Formula, Symmetry, Functional, Result
PuSi3, "P4/mmm, no. 123", PBEsol, C33 215.1 GPa; C44 107.7 GPa; Γ-point frequency of the computational cell's topmost phonon branch 314.2 cm^-1; maximum spin magnetic moment on a single atom 4.088 Bohr magnetons; isotropic Poisson ratio (VRH) 0.180; polycrystalline longitudinal sound velocity 5.280 km s⁻¹
RbLiCuSe2, "I-4m2, no. 119", PBEsol, C33 32.22 GPa; C44 20.43 GPa; isotropic Poisson ratio (VRH) 0.309; polycrystalline longitudinal sound velocity 3.230 km s⁻¹; polycrystalline shear wave velocity 1.698 km s⁻¹; θ_D from the mean sound velocity 201.1 K